Simulation summary

A surface Cu atom (bonded to 9 Cu, and to Cl and Mo of the adsorbate; 0.1 Å above the adsorbate-free surface's top heavy atom; one of 2 alike) beside the adsorbed product of the step MoCl5 → MoCl4* + Cl* on bare Cu(111) (coverage 1.14 per nm²) was studied in RPBE ΔSCF on r2SCAN+rVV10 geometries (remark: its lab check passed, but had no case like this; the product may have lower forms), where its Cu 2p3/2 BE (vs. EF, one-point calibration to experiment) equals 932.67 eV and its Cu 2p3/2 CLS relative to the substrate component equals -0.14 eV.
an added Cu atom in a-Al2SiO5 (charge +1, mean over cells) was studied in HSE06 on r2SCAN geometries (remark: not checked against measurements; a learned potential made the glass), where its Em (10 Å, from lowest-energy site) equals 1.34 eV.
a free-standing ZrO2 slab (parent phase: polar orthorhombic Pca21, orientation: (111), cation layers: 4) (polar axis c, with 4 H2O taken up on each face and 1 × (H⁺ taken off on the positive face and H⁺ added on the negative face) per 46 Å² cell) was studied in r2SCAN on r2SCAN+rVV10 geometries (remark: not checked against measurements; some molecules are loosely bound and turn easily; sensitive to the arrangement of H), where its vacuum level difference between the polar faces (positive minus negative) equals 0.79 eV.
Within rev-vdW-DF2, additional H adatom on Mo(110) already carrying 4.6 H atoms/nm² (1.75 nm² cell) (remark: this method missed its lab check on clean surfaces; the clean surface's cell may differ in width) is found to have an E_ads − E_ads(clean surface), positive if weaker of -0.03 eV.
Within DFT-HSE06, one F atom replacing one O atom in a-InGaZnO4 at a reduced density of 4.75 g/cm³ (mean over sites) (remark: a learned potential made the glass; not checked against measurements) is found to have an energy change on filling the oxygen vacancy from ½F2 (charge 0 before and +1 after, Fermi level at the conduction band edge, negative if favourable) of -4.06 eV.
Within DFT-r2SCAN, Y,Si-codoped polar orthorhombic (Pca2_1) ZrO2 with Y on 6.25% and Si on 3.12% of the cation sites and compensating vacancies on 1.56% of the O sites (stress-free, one quasi-random Zr29Y2SiO63 cell) (remark: not checked against measurements) is found to have a tr(ε∞)/3 of 4.88.
2H-WSe2 (P63/mmc) with Ta on 4.17% of the W sites (6.7×10²⁰ cm⁻³) (bulk layered crystal, periodic array of neutral dopants, at the undoped r2SCAN+rVV10 lattice, no spin-orbit coupling) was studied in HSE06 on r2SCAN+rVV10 geometries (remark: this method missed its lab check), where its calculated band gap change of the undoped host at the same hole concentration in a jellium background equals -0.030 eV.
Within DFT-r2SCAN, an added Ir atom in a-Ru70Ta30 (relaxed from the largest voids, mean over sites) (remark: a learned potential made the glass) is found to have an Ir Bader charge in the transition state for the lowest-barrier migration hop of -0.98 e, a Bader volume of Ir at the saddle point of the lowest-barrier hop of 18.7 Å^3, a local magnetic moment of Ir at the transition state of the lowest-barrier jump of 0.0 μB and a dNN(Ir) at the saddle point of the lowest-barrier hop of 2.47 Å.